Computed values

stack of α-In2Se3 (fourfold side up), α-In2Se3 (fourfold side down) and α-In2Se3 (fourfold side down) (bottom to top) in AcBbA BaAcB AbBcA stacking, bottom-up stacking notation, uppercase anions
functional: LDA
remark: not checked against measurements; rough, as the gap is nearly or fully closed
spacing between the facing atomic planes of layers 1 and 2 (from the bottom): 2.959 Å
spacing between the facing atomic planes of layers 2 and 3 (from the bottom): 2.853 Å

5-layer stack of WSe2 in AbA BcB CbC BcB CaC stacking, bottom-up stacking notation, uppercase anions
functional: r2SCAN+rVV10
spacing between the facing atomic planes of layers 1 and 2 (from the bottom): 3.279 Å
spacing between the facing atomic planes of layers 2 and 3 (from the bottom): 3.259 Å
spacing between the facing atomic planes of layers 3 and 4 (from the bottom): 3.260 Å
spacing between the facing atomic planes of layers 4 and 5 (from the bottom): 3.282 Å

a 4-layer stack of WS2 in AbA BcB CaC AbA stacking, sites lettered from the bottom, anions in capitals
functional: optB86b-vdW
remark: not checked against measurements
spacing between the facing atomic planes of layers 1 and 2 (from the bottom): 3.067 Å
spacing between the facing atomic planes of layers 2 and 3 (from the bottom): 3.064 Å
spacing between the facing atomic planes of layers 3 and 4 (from the bottom): 3.067 Å

a stack of WSe2, MoSe2 and WSe2 (bottom to top) in AbA BaB AbA stacking, sites lettered from the bottom, anions in capitals, strained to a common lattice
functional: r2SCAN+rVV10
remark: not checked against measurements
spacing between the facing atomic planes of layers 1 and 2 (from the bottom): 3.261 Å
spacing between the facing atomic planes of layers 2 and 3 (from the bottom): 3.261 Å

single-layer WS₂ encapsulated by one MoS₂ layer on each side in an AbA BaB AbA sequence, stacking sequence read from the bottom up, capital letters denote anions, lattice-matched by strain
functional: LDA
remark: not checked against measurements
spacing between the facing atomic planes of layers 1 and 2 (from the bottom): 2.938 Å
spacing between the facing atomic planes of layers 2 and 3 (from the bottom): 2.938 Å

stack of α-In2Se3-type Ga2Se3 (fourfold side up), α-In2Se3-type Ga2Se3 (fourfold side down) and α-In2Se3-type Ga2Se3 (fourfold side down) (bottom to top) in AcBbA BcCaB CaAbC stacking, bottom-up stacking notation, uppercase anions
functional: optB86b-vdW
remark: not checked against measurements; rough, as the gap is nearly or fully closed
spacing between the facing atomic planes of layers 1 and 2 (from the bottom): 3.211 Å
spacing between the facing atomic planes of layers 2 and 3 (from the bottom): 3.107 Å

5-layer stack of BN in Ab Bc Cb Ac Ca stacking, bottom-up stacking notation, uppercase anions
functional: optB86b-vdW
remark: not checked against measurements
spacing between the facing atomic planes of layers 1 and 2 (from the bottom): 3.259 Å
spacing between the facing atomic planes of layers 2 and 3 (from the bottom): 3.267 Å
spacing between the facing atomic planes of layers 3 and 4 (from the bottom): 3.248 Å
spacing between the facing atomic planes of layers 4 and 5 (from the bottom): 3.271 Å

4-layer stack of GaSe in AbbA BccB CaaC AbbA stacking, bottom-up stacking notation, uppercase anions
functional: rev-vdW-DF2
remark: not checked against measurements
spacing between the facing atomic planes of layers 1 and 2 (from the bottom): 3.212 Å
spacing between the facing atomic planes of layers 2 and 3 (from the bottom): 3.209 Å
spacing between the facing atomic planes of layers 3 and 4 (from the bottom): 3.212 Å

5-layer stack of MoS2 in AbA CaC AcA BaB AbA stacking, bottom-up stacking notation, uppercase anions
functional: LDA
remark: not checked against measurements
spacing between the facing atomic planes of layers 1 and 2 (from the bottom): 2.896 Å
spacing between the facing atomic planes of layers 2 and 3 (from the bottom): 2.928 Å
spacing between the facing atomic planes of layers 3 and 4 (from the bottom): 2.898 Å
spacing between the facing atomic planes of layers 4 and 5 (from the bottom): 2.926 Å

6 ML MoSe₂ with layer sequence (AbA)(BcB)(CaC)(AbA)(BcB)(CaC), bottom-up stacking notation, uppercase anions
functional: optB86b-vdW
remark: not checked against measurements
spacing between the facing atomic planes of layers 1 and 2 (from the bottom): 3.166 Å
spacing between the facing atomic planes of layers 2 and 3 (from the bottom): 3.168 Å
spacing between the facing atomic planes of layers 3 and 4 (from the bottom): 3.169 Å
spacing between the facing atomic planes of layers 4 and 5 (from the bottom): 3.168 Å
spacing between the facing atomic planes of layers 5 and 6 (from the bottom): 3.167 Å

3-layer stack of MoSi2N4 in AbBcBbA BaAcAaB AbBcBbA stacking, bottom-up stacking notation, uppercase anions
functional: LDA
remark: not checked against measurements
spacing between the facing atomic planes of layers 1 and 2 (from the bottom): 2.856 Å
spacing between the facing atomic planes of layers 2 and 3 (from the bottom): 2.856 Å

stack of α-In2Se3-type In2S3 (fourfold side up), α-In2Se3-type In2S3 (fourfold side down) and α-In2Se3-type In2S3 (fourfold side down) (bottom to top) in AcBbA BaAcB AbBcA stacking, bottom-up stacking notation, uppercase anions
functional: r2SCAN+rVV10
remark: not checked against measurements; rough, as the gap is nearly or fully closed
spacing between the facing atomic planes of layers 1 and 2 (from the bottom): 3.049 Å
spacing between the facing atomic planes of layers 2 and 3 (from the bottom): 3.007 Å

3-layer H-MoTe₂ with AbA CaC AbA stacking, bottom-up stacking notation, uppercase anions
functional: optB86b-vdW
remark: not checked against measurements
spacing between the facing atomic planes of layers 1 and 2 (from the bottom): 3.450 Å
spacing between the facing atomic planes of layers 2 and 3 (from the bottom): 3.450 Å

4-layer stack of InSe in AbbA BccB AbbA BaaB stacking, bottom-up stacking notation, uppercase anions
functional: optB86b-vdW
remark: not checked against measurements
spacing between the facing atomic planes of layers 1 and 2 (from the bottom): 3.008 Å
spacing between the facing atomic planes of layers 2 and 3 (from the bottom): 3.004 Å
spacing between the facing atomic planes of layers 3 and 4 (from the bottom): 3.074 Å

a 3-layer stack of WSi2N4 in AbBcBbA CaAbAaC AcCbCcA stacking, sites lettered from the bottom, anions in capitals
functional: r2SCAN+rVV10
spacing between the facing atomic planes of layers 1 and 2 (from the bottom): 2.994 Å
spacing between the facing atomic planes of layers 2 and 3 (from the bottom): 2.896 Å